Computed values

| crystal | space group | case | method | remark | transition level above valence band (-1/-2) [eV] | transition level below conduction band (-1/-2) [eV] |
|---|---|---|---|---|---|---|
| Ba1 O8 P2 Pd1 | C2/m, monoclinic | barium-on-palladium antisite defect (Ba_Pd) | r2SCAN with HSE06 band edges | further charges may be stable | 1.41 | 1.20 |